Computed values

At the r2SCAN+rVV10 level, C12H14N2O6S in C2/c shows an absolute value of eQV_zz/h at the sulfur nucleus of 10.9 MHz and a highest NQR transition frequency for S of 5.75 MHz.

At the r2SCAN meta-GGA level, GaNbF6 in P312 shows an absolute value of eQV_zz/h at the niobium nucleus of 11.8 MHz, a highest NQR transition frequency for Nb of 1.97 MHz, a principal EFG component Vzz at the F site of 4.05 ×10²¹ V/m² and a F quadrupolar asymmetry parameter ηQ of 0.13.

At the r2SCAN meta-GGA level, KCeCu2P2 in P-3m1 shows an absolute value of eQV_zz/h at the copper nucleus of 55.3 MHz, a highest NQR transition frequency for Cu of 27.6 MHz, a principal EFG component Vzz at the P site of -1.78 ×10²¹ V/m² and a P quadrupolar asymmetry parameter ηQ of 0.00.

According to r2SCAN+U, O3-NaCrO2 in R-3m has an absolute value of eQV_zz/h at the chromium nucleus of 2.91 MHz, a highest NQR transition frequency for Cr of 1.48 MHz, a principal EFG component Vzz at the O site of -1.56 ×10²¹ V/m², an O quadrupolar asymmetry parameter ηQ of 0.09, an absolute value of eQV_zz/h at the oxygen nucleus of 0.963 MHz and a highest NQR transition frequency for O of 0.288 MHz.

According to r2SCAN meta-GGA, Ni4CuN in C2/c has an absolute value of eQV_zz/h at the nitrogen nucleus of 0.398 MHz and a highest NQR transition frequency for N of 0.365 MHz.

At the r2SCAN+U level, BaTi2Nb2O6 in P4/mmm shows an absolute value of eQV_zz/h at the titanium nucleus of 29.2 MHz, a highest NQR transition frequency for Ti of 6.26 MHz, a principal EFG component Vzz at the Nb site of -4.84 ×10²¹ V/m², a Nb quadrupolar asymmetry parameter ηQ of 0.22, an absolute value of eQV_zz/h at the niobium nucleus of 37.4 MHz and a highest NQR transition frequency for Nb of 6.22 MHz.

At the r2SCAN meta-GGA level, RbCuF4 in P21/c shows an absolute value of eQV_zz/h at the copper nucleus of 124 MHz and a highest NQR transition frequency for Cu of 62.0 MHz.

At the r2SCAN meta-GGA level, BaTiS3 in Cmc2_1 shows an absolute value of eQV_zz/h at the titanium nucleus of 15.2 MHz and a highest NQR transition frequency for Ti of 3.05 MHz.

According to r2SCAN meta-GGA, BiCuS in Pnma has an absolute value of eQV_zz/h at the copper nucleus of 57.4 MHz, a highest NQR transition frequency for Cu of 28.8 MHz, a principal EFG component Vzz at the S site of 8.93 ×10²¹ V/m², a S quadrupolar asymmetry parameter ηQ of 0.13, an absolute value of eQV_zz/h at the sulfur nucleus of 15.0 MHz and a highest NQR transition frequency for S of 7.52 MHz.

According to r2SCAN meta-GGA, Ti4ZnAlN2 in P-6m2 has an absolute value of eQV_zz/h at the aluminum nucleus of 14.7 MHz, a highest NQR transition frequency for Al of 4.42 MHz, a principal EFG component Vzz at the N site of 0.10 ×10²¹ V/m², a N quadrupolar asymmetry parameter ηQ of 0.00, an absolute value of eQV_zz/h at the nitrogen nucleus of 0.052 MHz and a highest NQR transition frequency for N of 0.039 MHz.

According to r2SCAN meta-GGA, Ti2Pd2GaBi in I-42d has an absolute value of eQV_zz/h at the gallium nucleus of 5.67 MHz, a highest NQR transition frequency for Ga of 2.83 MHz, a principal EFG component Vzz at the Bi site of 3.97 ×10²¹ V/m², a Bi quadrupolar asymmetry parameter ηQ of 0.00, an absolute value of eQV_zz/h at the bismuth nucleus of 40.5 MHz and a highest NQR transition frequency for Bi of 6.75 MHz.

According to r2SCAN+rVV10, K2PtBr4 in P4/mmm has an absolute value of eQV_zz/h at the bromine nucleus of 296 MHz and a highest NQR transition frequency for Br of 148 MHz.